Computed values

a rearranged form of fluorinated hexagonal La2O3(0001), with F, after replacing 3.3 O per nm² by 2 F each, 1.20 nm² cell / r2SCAN+rVV10 (remark: a rebuilt layer, which a real surface needn't reach; from a provisional projection; the slab may be too thin) / initial average ICOHP of the back bonds to fluorine and oxygen left intact by the modification, for surface lanthanum that binds 1 of the introduced fluorine atoms: -3.02 eV / modified-surface average ICOHP of uncleaved back bonds to fluorine and oxygen, for surface lanthanum bound to 1 of the introduced fluorine atoms: -3.10 eV
rearranged form of fluorinated α-Al2O3(1-102), with terminal F and bridging F, after replacing 4.9 O per nm² by 2 F each, 1.22 nm² slab cell / r2SCAN+rVV10 (remark: a rebuilt layer, which a real surface needn't reach; from a provisional projection) / initial average ICOHP of the back bonds to fluorine and oxygen left intact by the modification, for surface aluminum that binds 1 of the introduced fluorine atoms: -5.37 eV / modified-surface average ICOHP of uncleaved back bonds to fluorine and oxygen, for surface aluminum bound to 1 of the introduced fluorine atoms: -5.11 eV